Calculated properties

Compound & Case & Method & Remark & W 4f7/2 binding energy (referenced to the Fermi level, calibrated to one measured line) [eV] & W 4f7/2 core-level shift with respect to the substrate line [eV] \\
\hline
bare W(110) slab & surface W atom (bonded to H and 10 W; level with the adsorbate-free surface's top heavy atom) beside intact adsorbed SiMe3(NHSiMe3), adsorbed at a surface density of 0.88 × 10¹⁴ per cm² & RPBE ΔSCF on r2SCAN+rVV10 geometries & its lab check passed, but had no case like this; at best metastable, as a reacted form is lower & 31.17 & -0.22 \\